Calculated properties

Calculations on CsKCuAs [P21/m] with r²SCAN+rVV10 yield an electron effective mass along b of 0.21 m₀, an effective electron mass in the a direction of 0.46 m₀ and a me* (⊥ ab) of 1.4 m₀. Calculations on InMo2O7F [P2/c, monoclinic] with r²SCAN yield an electron effective mass me* along the c direction of 0.58 m₀, an effective electron mass in the a direction of 1.3 m₀ and an electron effective mass along b of 1.5 m₀. Calculations on InZr2(PO4)3 [R-3c] with r²SCAN yield an electron eff. mass (ab plane) of 4.4 m₀ and an electron effective mass me* along the c direction of 3.2 m₀. With r²SCAN+rVV10, we obtain for Cs2Pb2S3 [P21/c, monoclinic] an effective mass mn* for electrons 3° away from the c axis of 0.34 m₀, an electron effective mass along b of 0.52 m₀ and a mn* at 3° to the bc-plane normal of 0.56 m₀. With r²SCAN, we obtain for NaPmCr2O8 [I-4m2, tetragonal] an electron eff. mass (ab plane) of 1.2 m₀ and an electron effective mass me* along the c direction of 1.2 m₀. With r²SCAN, we obtain for CaCeY2N4 [P2/m, monoclinic] an electron effective mass along b of 0.38 m₀, an electron effective mass along an axis tilted 2 degrees from [101] of 0.40 m₀ and an effective electron mass m*e (∥ [10−1]) of 2.0 m₀. Calculations on CrGeTe3 [R-3, rhombohedral] with r²SCAN+rVV10 yield an electron eff. mass (ab plane) of 0.35 m₀ and an electron effective mass me* along the c direction of 0.79 m₀. Calculations on Ba(H2PO2)2 [Ccce, orthorhombic] with r²SCAN+rVV10 yield an electron effective mass me* along the c direction of 0.67 m₀, an electron effective mass along b of 0.71 m₀ and an effective electron mass in the a direction of 1.1 m₀. Calculations on La7OsBr12 [R-3, rhombohedral] with r²SCAN+rVV10 yield an electron eff. mass (ab plane) of 5.9 m₀ and an electron effective mass me* along the c direction of 0.24 m₀. With r²SCAN+rVV10, we obtain for C8H6Br4 [P-1] an electron effective mass along an axis tilted 13 degrees from [10−1] of 2.4 m₀, an electron effective mass along an axis tilted 26 degrees from [111] of 4.3 m₀ and a me* at 22° from the (010) plane normal of 5.5 m₀. With r²SCAN, we obtain for Tb2GeNbN5 [Cmc21, orthorhombic] an effective electron mass in the a direction of 0.22 m₀, an electron effective mass me* along the c direction of 0.83 m₀ and an electron effective mass along b of 1.2 m₀. Calculations on Sr2AuRhO6 [C2/m, monoclinic] with r²SCAN yield an electron effective mass along b of 4.0 m₀, an effective mass mn* for electrons 4° away from the c axis of 6.1 m₀ and a mn* at 4° to the bc-plane normal of 13 m₀.